{"compound": "monoclinic ZrO2", "space_group": "P21/c", "system": "Ga on Zr's site, net spin 1 μB at charge 0 and 0 μB at charge -1", "method": "HSE06 + one-dimensional multiphonon theory", "remark": "the same atoms are lower as another defect; the host also self-traps holes; from an extrapolated curve; near or past the s-wave limit, so it only shows fast capture; such values missed their lab check badly, and real capture can be far faster", "direct nonradiative multiphonon hole capture cross section at T = 300 K, initial charge state -1 [cm²]": 4.5e-13, "direct nonradiative multiphonon hole capture cross section at T = 150 K, initial charge state -1 [cm²]": 8.7e-13, "direct nonradiative multiphonon hole capture cross section at T = 450 K, initial charge state -1 [cm²]": 3.1e-13, "direct multiphonon rate coefficient for hole capture at T = 300 K into the defect with initial charge q = -1 [cm³/s]": 2.9e-06, "Ea of the hole-capture cross-section σp(T) around 300 K (initial charge state q = -1) [eV]": -0.02}
{"compound": "InGaZnO₄ in the amorphous state", "system": "In atom (with a share of the trapped electrons; neighbours O at 2.15, 2.15, 2.22, 2.23 and 2.50 Å; nearest metal In at 2.98 Å; 2.0 Å from the defect) at an O vacancy with one H 4.1 Å away (charge -1; as H on metal; the missing O was bonded to 2 Ga and 1 Zn; the metals nearest to the vacant site are In at 2.0 Å, In at 2.1 Å, In at 2.4 Å, Ga at 2.8 Å and Ga at 3.5 Å)", "method": "HSE06 on r2SCAN geometries", "remark": "such values missed their lab check, which had only other elements; a learned potential made the glass; it may ionize in a larger cell; metals trap two of the electrons, and in HSE06 such forms are almost never as stable as charge +1", "QCC C_Q for In-115 [MHz]": 170, "ηQ": 0.70}
{"compound": "perovskite BaTiO3 with 1 W for Ti and 1 Ba vacancy in 8 formula units", "system": "lowest arrangement found, stress-free, space group R3m, pseudocubic axes a ≤ b ≤ c", "method": "LDA", "remark": "the same calculation in PBEsol on the r2SCAN+rVV10 structure missed its lab check", "a-axis high-frequency permittivity ε∞": 6.25, "high-frequency relative permittivity ε∞ in the b direction": 6.25, "ε∞ (E ∥ c)": 6.25}
{"compound": "one In atom on free-standing single-layer trigonal-prismatic (1H) MoS₂ with one top-face S vacancy, at 6% biaxial tensile strain", "method": "rev-vdW-DF2 on r2SCAN+rVV10 geometries", "remark": "the same calculation in r2SCAN+rVV10 missed its lab check", "E_sheet + E_free atom − E_sheet+atom at the most stable site [eV]": 2.93, "energy at the penetration transition state, referenced to the free atom [eV]": 0.44, "energy change from an adatom on the pristine sheet to the most stable site [eV]": -0.83, "saddle-point energy for permeation through the sheet, relative to an adatom on the pristine sheet [eV]": 2.54}